Formula, Space group, Case, Method, Result
AlB2, P6/mmm, +2% strain applied along the [11-20] axis, DFT-HSE06, "density of states within about 0.2 eV of the Fermi level 0.106 states/eV per atom; energy relative to the unstrained cell 6.020 meV/atom; uniaxial stress, positive in tension 11.37 GPa"
Ba2MgCd4Al3, P-4m2, -, DFT-HSE06, density of states within about 0.2 eV of the Fermi level 0.505 states/eV per atom
TaZnIn2, P4/mmm, -, optB88-vdW, density of states within about 0.2 eV of the Fermi level 0.653 states/eV per atom; mean Fermi velocity 4.923 10⁵ m/s
Ni3AgCu2Al2, Pmmm, -, AM05, density of states within about 0.2 eV of the Fermi level 0.371 states/eV per atom
P, Im-3m, -, r2SCAN+D3(BJ), density of states within about 0.2 eV of the Fermi level 0.435 states/eV per atom; mean Fermi velocity 16.89 10⁵ m/s; energy relative to the R-3m structure 814.4 meV/atom
TiNb3CN3, P3m1, -1.2% strain applied along the [11-20] axis, DFT (LDA), density of states within about 0.2 eV of the Fermi level 0.428 states/eV per atom
V4CoNi4, I4/mmm, -, WC, density of states within about 0.2 eV of the Fermi level 1.377 states/eV per atom
W4Al3, I4/mmm, -, SCAN, density of states within about 0.2 eV of the Fermi level 0.460 states/eV per atom
Zr2Nb3Te4, Cm, -, DFT-r2SCAN, density of states within about 0.2 eV of the Fermi level 0.426 states/eV per atom
Ge3Sn5, Fmm2, -, DFT-r2SCAN, density of states within about 0.2 eV of the Fermi level 0.050 states/eV per atom
Ti2Cu2Co2ZnAl, P-4m2, -, WC, density of states within about 0.2 eV of the Fermi level 0.923 states/eV per atom
Y2Ir4InGe3, P-4m2, -, DFT (LDA), density of states within about 0.2 eV of the Fermi level 0.573 states/eV per atom
In3Te4, R-3m, -1.5% uniaxial strain along [0001], rVV10, "density of states within about 0.2 eV of the Fermi level 0.281 states/eV per atom; energy relative to the unstrained cell 0.708 meV/atom; uniaxial stress, positive in tension -0.462 GPa"
TlHgBr3, Pm-3m, -, DFT-r2SCAN, density of states within about 0.2 eV of the Fermi level 0.141 states/eV per atom
VMoPt8, P4/m, -, DFT-HSE06, density of states within about 0.2 eV of the Fermi level 0.704 states/eV per atom; shear modulus (Hill average) 103.4 GPa; Young's modulus (Hill average) 276.7 GPa; elastic constant C11 408.4 GPa; elastic constant C12 198.0 GPa; elastic constant C13 239.9 GPa
RbGeTe2, I4/mcm, on the lattice of RbSnTe2, DFT-PBEsol, density of states within about 0.2 eV of the Fermi level 0.374 states/eV per atom
Y2BiO2, I4/mmm, +2.4% strain applied along the [100] axis, DFT (LDA), "density of states within about 0.2 eV of the Fermi level 0.120 states/eV per atom; uniaxial stress, positive in tension 2.126 GPa"
Ni3Te4, R-3m, at 15 GPa, DFT-HSE06, density of states within about 0.2 eV of the Fermi level 0.491 states/eV per atom
Zr2ZnO, Cmcm, -, DFT-PBEsol, density of states within about 0.2 eV of the Fermi level 0.470 states/eV per atom
ScZrCoSi2, C2/m, -, DFT-PBEsol, density of states within about 0.2 eV of the Fermi level 0.562 states/eV per atom
ordered AgSbSe0.5S2.5, Cm, -, DFT-PBEsol, density of states within about 0.2 eV of the Fermi level 0.476 states/eV per atom
YZn3Al2, Cmmm, -, BLYP, density of states within about 0.2 eV of the Fermi level 0.442 states/eV per atom
Nd2Ru2Al2C, C2/m, -, v2-sregTM, density of states within about 0.2 eV of the Fermi level 0.631 states/eV per atom; spin polarisation near the Fermi level 7.74 %; largest spin moment on one atom 2.847 μB
A15 Nb3Si, Pm-3n, +1.2% biaxial strain in the (111) plane, DFT-PBEsol, "density of states within about 0.2 eV of the Fermi level 1.320 states/eV per atom; energy relative to the unstrained cell 3.975 meV/atom; mean in-plane stress, positive in tension 3.329 GPa"